Simulation summary

Crystal, Space group, Functional, Theoretical Eg^dir [eV], Theoretical band gap with SOC [eV]
RbAg2SbS4, #154, DFT-HSE06, 1.86, 1.73